crystal & space group & case & theory & result \\
\hline
tantalum trialuminide & Pm-3m, #221 & - & DFT-PBEsol & density of states within about 0.2 eV of the Fermi energy 0.548 states/eV per atom; average v_F 5.692 10⁵ m/s; G_H 64.47 GPa; Young's modulus E in the Hill approximation 166.4 GPa; stiffness matrix element C11 183.5 GPa; stiffness matrix element C12 106.6 GPa \\
CuSc2Mg2 & I4/mmm, #139 & ε = -1.5% along [100], all other strain components zero & DFT (r2SCAN) & density of states within about 0.2 eV of the Fermi energy 0.650 states/eV per atom \\
WCu2In & P4/mmm & - & DFT (r2SCAN) & density of states within about 0.2 eV of the Fermi energy 0.316 states/eV per atom; average v_F 6.418 10⁵ m/s; free-carrier plasma energy averaged over all directions 5.311 eV; in-plane Drude plasma frequency 5.483 eV; c-axis Drude plasma frequency 4.952 eV; ⟨ρλ⟩ (orientational average) 13.36 10⁻¹⁶ Ω m² \\
AlGaZn2Sc & Imm2, #44 & lattice parameters set to LaZn2GaAl values & DFT (r2SCAN) & density of states within about 0.2 eV of the Fermi energy 0.299 states/eV per atom \\